At the HSEsol level, an isolated sheet of BaSrBi4O8 (remark: doubtful: it includes the strain energy of another functional's geometry) shows a mixing energy relative to isostructural SrBi2O4 and BaBi2O4 sheets of 4.894 meV per atom.